Mo in Im3̄m, No. 229, Mn_Mo-H_i pair, 108-site supercell, 2.80 Å apart, sharing 2 host neighbours, H beside 4 Mo; DFT-r2SCAN; change in the relaxation volume on pairing: 0.2 Å³; largest displacement of a host atom: 0.09 Å; Bader charge of Mn: 0.28 e; shortest Mn-Mo distance: 2.74 Å; displacement of Mn off the lattice site: 0.02 Å; Bader charge of H: -0.54 e
Ru in P6₃/mmc, No. 194, interstitial H paired with interstitial O, 96-site supercell, 3.21 Å apart, sharing 1 host neighbour, H beside 6 Ru, O beside 4 Ru; DFT-r2SCAN; change in the relaxation volume on pairing: 0.0 Å³; largest displacement of a host atom: 0.38 Å; Bader charge of H: -0.20 e; shortest H-Ru distance: 1.87 Å; Bader charge of O: -0.96 e; shortest O-Ru distance: 1.87 Å